Compound; Space group; Method; Result
YNbO4; I41/amd; LAK; electron effective mass 1.00 electron masses
FePt4; I4/m, #87; HSE12; volume 15 Å³ per atom
Ta2Nb5; R-3m, #166; DFT (LDA); density of states within about 0.2 eV of the Fermi level 1.451 states/eV per atom
MoRu6Co3; P3m1, #156; PBEsol+DMFT; "largest lasting moment of a d shell in the paramagnet 0.706 μB; largest instantaneous moment of a d shell 1.757 μB"